AlH(CH3)Br on the Al-terminated (110) surface of Al3Ta | rev-vdW-DF2 | shortest bond from adsorbate Al to surface Al: 2.69 Å | smallest bond length between Al of the adsorbate and Ta of the surface: 2.79 Å | smallest bond length between Br of the adsorbate and Al of the surface: 2.56 Å | smallest bond length between H of the adsorbate and Al of the surface: 1.75 Å | Al–Br bond length in the adsorbate: 2.54 Å | Al–C bond length in the adsorbate: 1.98 Å